{"compound": "B-doped wurtzite AlN with B on 25% of cation sites, filling adjacent (0001) planes one after another", "system": "stress-free, Al36B12N48 cell", "method": "HSE06 hybrid DFT", "remark": "the same calculation in r2SCAN+rVV10 missed its lab check", "square of the thickness-mode electromechanical coupling factor k_t [%]": 5.7}
{"compound": "wurtzite AlN with Ge on 6.25% of the cation sites and compensating vacancies on 2.08% of the cation sites", "system": "stress-free, one quasi-random Al44Ge3N48 cell", "method": "DFT-LDA", "remark": "the same calculation in r2SCAN+rVV10 missed its lab check", "square of the thickness-mode electromechanical coupling factor k_t [%]": 8.2}